DFT results

crystal, space group, system, method, remark, valence band maximum below the vacuum level [eV]
monoclinic Li2MnTeO6, C2, "(100) surface plane, 4.7 Å film", r²SCAN, -, 5.70
Cs2MgCl4, I4/mmm, "(100) surface, 10.1 Å film", N12-SX, -, 6.41
Cd2ZnSSe2, P3m1, "(11-20) surface, 10.3 Å film", r2SCAN+D4, -, 6.04
hexagonal K2HfH6, P-62m, "(10-10) surface plane, 10.9 Å film", PBEsol, -, 3.98
orthorhombic PuI3, Cmcm, "nanosheet, 1 layer", HSE06+D3(BJ), -, 6.54
orthorhombic GaAlNAs, Pmn2_1, "(100) surface plane, 6.9 Å film", r2SCAN+D4, -, 5.36
CuBiSeTe, R-3m, "sheet, 1 layer", HSE06+D3, -, 5.42
monoclinic BaScAuS3, P2_1/m, "(010) surface plane, 5.9 Å film", LDA, -, 4.84
tetragonal In2GaAlTe4, I-42m, "(100) surface plane, 16.6 Å film", r²SCAN, "doubtful: the cells may differ in a second way, such as a distortion that only some of them made, so their differences needn't come from the stated change", 5.29
monoclinic Sr2V2O7, C2/m, "(110) surface plane, 17.6 Å film", PBEsol, -, 6.30
monoclinic MnOF2, P2_1/c, "(010) surface plane, 4.9 Å film", HSE06, -, 7.07
tetragonal LaAuO, P4/nmm, "(101) surface plane, 14.1 Å film", MS-PBEl, -, 4.04
Rb2MnHgCl6, Fm-3m, "(100) surface, 7.2 Å film", r²SCAN, "not the ground state; doubtful: the run may have ended in a false, metastable or unconverged electronic or spin state", 6.48
La2ZnVO6, R-3, "(11-20) surface, 5.6 Å film", HSE06, -, 5.24
trigonal CdHgSSe, P3m1, "(11-20) surface plane, 4.2 Å film", LDA, -, 5.82
α-Ga2O3, R-3c, "(0001) surface plane, 6.7 Å film", LDA, -, 7.74